Compound	Space group	Case	Functional	Remark	Result
Sn₂Ir₂Mg	-	(10-10) slab, around 12 Å in thickness, indices relative to the ordered structure's axes, outermost Ir exchanged for Pt	HSE06 hybrid DFT	-	work function 4.65 eV
orthorhombic Ni₅Si₂	Cccm, #66	-	DFT-LDA	-	average DOS within approximately ±0.4 eV of the Fermi level 0.607 states/eV per atom
Pd4Al7Co	Amm2	middle pair	HSE06 hybrid DFT	doubtful: it includes the strain energy of another functional's geometry	energy change ΔE on forming the pair from isolated defects -0.058 eV
orthorhombic Sn₂MgSb₂(100)	Cmc2₁, #36	7.1 Å slab	DFT-LDA	-	work function 4.46 eV
trigonal Ga₂Rh₂Ge(10-10)	P-3m1, #164	14.3 Å slab	r2SCAN+D3(BJ)-ATM	-	average DOS within approximately ±0.2 eV of the Fermi level 0.493 states/eV per atom
Li2HOCl	P4mm	sheet, 2 layers	HSE06+D3(BJ)	doubtful	ionization energy 9.61 eV
TiRuSi	Pnma	(010) surface, 7.9 Å film	r2SCAN meta-GGA	-	average DOS within approximately ±0.2 eV of the Fermi level 0.707 states/eV per atom
LaIrGe	P213	-	DFT (PBEsol)	-	lowest optical-branch frequency at the BZ center (negative for an imaginary mode) 25.10 cm-1